DFT results

Within LDA, Mo₄Sc₄B₅C (No. 1) is found to have an electronic DOS in a window of about ±0.4 eV centered on the Fermi energy of 0.494 states/eV per atom. Within WC, Ba substituting for Sr in Sr2TiPd3As4 (P-4m2) (25% Ba) is found to have an electronic DOS in a window of about ±0.4 eV centered on the Fermi energy of 0.503 states/eV per atom. Within PBEsol, substitutional N on the O site (N_O) (site 1 of 3) in Yb₂Si₂O₇ (ytterbium disilicate) (No. 12) (N doping level: 7.14%) is found to have an electronic DOS in a window of about ±0.4 eV centered on the Fermi energy of 2.836 states/eV per atom. Mo₂Ta₂SSe₆I (No. 6) (small pair separation) was studied in r²SCAN (remark: doubtful: the average over energy may be far from the value at the Fermi level itself, and can even change the other way), where its electronic DOS in a window of about ±0.4 eV centered on the Fermi energy equals 0.350 states/eV per atom.